Calculated properties

1. Fe3Co (space group P21/m): r2SCAN+SOC magnetocrystalline anisotropy constant 0.21 MJ/m³, magnetocrystalline anisotropy (MCA) 0.015 meV per magnetic atom, μ₀H_a 0.21 T, magnetic hardness parameter κ 0.20, theoretical (BH)_max 379 kJ/m³
2. CoCu2Al3 (space group P4/mmm): r2SCAN+SOC magnetocrystalline anisotropy constant -0.013 MJ/m³, magnetocrystalline anisotropy (MCA) -0.0062 meV per magnetic atom
3. K₂BeVSe₄ (space group Fddd, #70): r2SCAN+SOC magnetocrystalline anisotropy constant 0.061 MJ/m³, magnetocrystalline anisotropy (MCA) 0.081 meV per magnetic atom
4. Cs₂AgVCl₆ (space group C2/m, #12): r2SCAN+SOC magnetocrystalline anisotropy constant 0.0038 MJ/m³, magnetocrystalline anisotropy (MCA) 0.0065 meV per magnetic atom
5. NbCo (space group Pnma, #62): r2SCAN+SOC magnetocrystalline anisotropy constant 0.62 MJ/m³, magnetocrystalline anisotropy (MCA) 0.11 meV per magnetic atom
6. Na2CaVCl6 (space group R3): r2SCAN+SOC magnetocrystalline anisotropy constant -0.0010 MJ/m³, magnetocrystalline anisotropy (MCA) -0.0015 meV per magnetic atom
7. Mn₃Zn₂Ga₂ (space group C2/m, #12): r2SCAN+SOC magnetocrystalline anisotropy constant 0.15 MJ/m³, magnetocrystalline anisotropy (MCA) 0.030 meV per magnetic atom, μ₀H_a 0.31 T, magnetic hardness parameter κ 0.36, theoretical (BH)_max 216 kJ/m³
8. ScNi₂Si₃ (space group I4/mmm, #139): r2SCAN+SOC magnetocrystalline anisotropy constant 0.039 MJ/m³, magnetocrystalline anisotropy (MCA) 0.021 meV per magnetic atom
9. Mn₃CoPt₁₂ (space group P4/mmm, #123): r2SCAN+SOC magnetocrystalline anisotropy constant 0.46 MJ/m³, magnetocrystalline anisotropy (MCA) 0.17 meV per magnetic atom, μ₀H_a 1.3 T, magnetic hardness parameter κ 0.89, theoretical (BH)_max 145 kJ/m³
10. TlMnF₄ (space group C2/c, #15): r2SCAN+SOC magnetocrystalline anisotropy constant 0.29 MJ/m³, magnetocrystalline anisotropy (MCA) 0.16 meV per magnetic atom, μ₀H_a 1.4 T, magnetic hardness parameter κ 1.17, theoretical (BH)_max 53 kJ/m³
11. Zr₃Co₂In₂ (space group Cmmm, #65): r2SCAN+SOC magnetocrystalline anisotropy constant 0.30 MJ/m³, magnetocrystalline anisotropy (MCA) 0.12 meV per magnetic atom
12. Zr₂FeP (space group Amm2, #38): r2SCAN+SOC magnetocrystalline anisotropy constant 0.041 MJ/m³, magnetocrystalline anisotropy (MCA) 0.017 meV per magnetic atom
13. VCu₂Au₃ (space group P4/mmm, #123): r2SCAN+SOC magnetocrystalline anisotropy constant -0.36 MJ/m³, magnetocrystalline anisotropy (MCA) -0.21 meV per magnetic atom
14. FeNiRh2 (space group I-4m2): r2SCAN+SOC magnetocrystalline anisotropy constant -1.06 MJ/m³, magnetocrystalline anisotropy (MCA) -0.17 meV per magnetic atom
15. Ti₂MnRh₃ (space group Cmmm, #65): r2SCAN+SOC magnetocrystalline anisotropy constant 0.048 MJ/m³, magnetocrystalline anisotropy (MCA) 0.026 meV per magnetic atom
16. MnNi₂Pt (space group P4/mmm, #123): r2SCAN+SOC magnetocrystalline anisotropy constant -0.32 MJ/m³, magnetocrystalline anisotropy (MCA) -0.034 meV per magnetic atom
17. Ti2PtGa3 (space group P63/mmc): r2SCAN+SOC magnetocrystalline anisotropy constant 0.37 MJ/m³, magnetocrystalline anisotropy (MCA) 0.11 meV per magnetic atom
18. Ta₂Co₂In (space group P4/mbm, #127): r2SCAN+SOC magnetocrystalline anisotropy constant 0.81 MJ/m³, magnetocrystalline anisotropy (MCA) 0.19 meV per magnetic atom
19. YTiSb (space group I4/mmm, #139): r2SCAN+SOC magnetocrystalline anisotropy constant 0.013 MJ/m³, magnetocrystalline anisotropy (MCA) 0.0056 meV per magnetic atom
20. Ni₂MnGa (space group I4/mmm, #139): r2SCAN+SOC magnetocrystalline anisotropy constant -0.33 MJ/m³, magnetocrystalline anisotropy (MCA) -0.033 meV per magnetic atom; vs lab value: Ni2MnGa (martensite): magnetic anisotropy constant = 0.117 MJ/m³
21. V₃Sn (space group Pm3̄n, #223): r2SCAN+SOC magnetocrystalline anisotropy constant 0.049 MJ/m³, magnetocrystalline anisotropy (MCA) 0.0065 meV per magnetic atom
22. AgFe(SeO4)2 (space group C2/m): r2SCAN+SOC magnetocrystalline anisotropy constant 0.17 MJ/m³
23. MnFe₆Ga₆ (space group Immm, #71): r2SCAN+SOC magnetocrystalline anisotropy constant 0.058 MJ/m³, magnetocrystalline anisotropy (MCA) 0.0093 meV per magnetic atom, μ₀H_a 0.13 T, magnetic hardness parameter κ 0.24, theoretical (BH)_max 103 kJ/m³
24. Sc₂CrTeO₈ (space group Cmmm, #65): r2SCAN+SOC magnetocrystalline anisotropy constant 0.21 MJ/m³, magnetocrystalline anisotropy (MCA) 0.18 meV per magnetic atom
25. Nb₃Fe₈Zn (space group R3m, #160): r2SCAN+SOC magnetocrystalline anisotropy constant 0.38 MJ/m³, magnetocrystalline anisotropy (MCA) 0.047 meV per magnetic atom, μ₀H_a 0.83 T
26. FeCo₆ (space group I4/mmm, #139): r2SCAN+SOC magnetocrystalline anisotropy constant -0.21 MJ/m³, magnetocrystalline anisotropy (MCA) -0.014 meV per magnetic atom
27. SrCrVO₅ (space group C2/c, #15): r2SCAN+SOC magnetocrystalline anisotropy constant 0.032 MJ/m³, magnetocrystalline anisotropy (MCA) 0.020 meV per magnetic atom
28. Mg2MnWO6 (space group R3): r2SCAN+SOC magnetocrystalline anisotropy constant -0.095 MJ/m³, magnetocrystalline anisotropy (MCA) -0.064 meV per magnetic atom
29. CrBAsO (space group Pmc2₁, #26): r2SCAN+SOC magnetocrystalline anisotropy constant 0.092 MJ/m³, magnetocrystalline anisotropy (MCA) 0.028 meV per magnetic atom
30. SrLa₂Fe₂O₇ (space group I4/mmm, #139): r2SCAN+SOC magnetocrystalline anisotropy constant -0.17 MJ/m³, magnetocrystalline anisotropy (MCA) -0.083 meV per magnetic atom
31. Y₂Ni₂Pt₅Cu (space group P4/mbm, #127): r2SCAN+SOC magnetocrystalline anisotropy constant 0.041 MJ/m³, magnetocrystalline anisotropy (MCA) 0.021 meV per magnetic atom
32. V₄SnGeN₂ (space group P6̄m2, #187): r2SCAN+SOC magnetocrystalline anisotropy constant 0.16 MJ/m³, magnetocrystalline anisotropy (MCA) 0.026 meV per magnetic atom